crystal & space group & case & functional & remark & maximum zone-center phonon frequency (no LO-TO splitting) [cm^-1] \\
\hline
NiPtPd4Au2 & I4/mmm & - & PET-OMat-S (machine-learned potential) & without LO-TO splitting & 197 \\
CH$_4$ & I-43m & at 0.5 GPa & PET-MAD-S 1.6+D3(BJ) (machine-learned potential) & without LO-TO splitting & 3144 \\
As1 Na2 Sb1 Zn2 & P-4m2 & - & r²SCAN & without LO-TO splitting & 246 \\
Ag6Pd & R-3 & - & LDA & without LO-TO splitting & 193 \\
Bi1 In4 S3 & I4/mmm & - & GGA-PBEsol & without LO-TO splitting & 201 \\
Al3 Fe2 & I4/mmm & - & GGA-PBEsol & without LO-TO splitting & 402 \\
Hg1 Mg2 S4 Zn1 & P3m1 & - & GGA-PBEsol & without LO-TO splitting & 378 \\
Nb1 O7 Sc1 Y2 & Cmcm & - & MACE-MPA-0 (machine-learned potential) & without LO-TO splitting & 913 \\
Ga1 Ir2 W1 & P4/mmm & - & MACE-MPA-0 (machine-learned potential) & without LO-TO splitting & 173 \\
La1 O4 W1 & I4$_1$/a & - & PET-MAD-S 1.6 (machine-learned potential) & without LO-TO splitting & 908 \\
Ag3 Ti4 & I4/mmm & - & MACE-MPA-0 (machine-learned potential) & without LO-TO splitting & 281 \\
AgBi3O6 & P2/m & - & MACE-MPA-0 (machine-learned potential) & without LO-TO splitting & 522 \\
C$_{18}$H$_{10}$Cl$_2$N$_2$O$_4$ & P2$_1$/c & at 6 GPa & PET-MAD-S 1.6+D3(BJ) (machine-learned potential) & without LO-TO splitting & 3300 \\
CoCu15 & P-6m2 & - & SevenNet-0 (machine-learned potential) & without LO-TO splitting & 236 \\
C$_6$HBr$_2$N$_3$O$_6$ & C2 & at 4.5 GPa & PET-MAD-S 1.6+D3(BJ) (machine-learned potential) & without LO-TO splitting & 3260 \\
C2 N4 O4 S3 & C2/c & at 3 GPa & r2SCAN+D3(BJ) & without LO-TO splitting & 1565 \\
Cr1 F4 Ge1 & C2/c & - & GGA-PBEsol & not the ground state; without LO-TO splitting & 469 \\
F6 Mn2 Sr1 & P-31m & - & GGA-PBEsol & without LO-TO splitting & 417 \\
Ag2 Se2 Si1 Te2 Zn1 & C2 & - & MACE-MPA-0 (machine-learned potential) & without LO-TO splitting & 346 \\
Ca3In3Sn2VO14 & P321 & - & PET-OMAD-S+D3(BJ) (machine-learned potential) & without LO-TO splitting & 695 \\
C$_{13}$H$_{10}$N$_4$S$_5$ & C2 & - & PET-OMat-S+D3(BJ) (machine-learned potential) & without LO-TO splitting & 3210 \\
Cu1 Mn2 Pb1 & F-43m & - & PET-OMat-S (machine-learned potential) & without LO-TO splitting & 167 \\
Cu2 Pt2 Zn1 & R-3m & - & PET-OMat-S (machine-learned potential) & without LO-TO splitting & 233 \\
UAu2 & P6/mmm & - & GGA-PBEsol & not the ground state; without LO-TO splitting & 148 \\
Cr2 Ni1 O6 Ti1 & R3 & - & GGA-PBEsol & without LO-TO splitting & 633 \\
Ag1 Nb1 O4 Rb2 & I-42m & - & r²SCAN & without LO-TO splitting & 803 \\
C3 Hf2 N1 V2 & R-3m & - & GGA-PBEsol & without LO-TO splitting & 690 \\
Bi3InS6 & Cmc21 & - & PET-MAD-S 1.6 (machine-learned potential) & without LO-TO splitting & 329 \\
Fe1 Nb8 & I4/mmm & - & MACE-MPA-0 (machine-learned potential) & without LO-TO splitting & 221 \\
CBrN & Pmmn & at 1.5 GPa & HSE06+D3 & without LO-TO splitting & 2337 \\
Ru1 Zr3 & Pm-3n & - & PET-MAD-S 1.6 (machine-learned potential) & without LO-TO splitting & 226 \\
S2 Se1 Zn3 & P6$_3$mc & at 6 GPa & GGA-PBEsol & without LO-TO splitting & 368 \\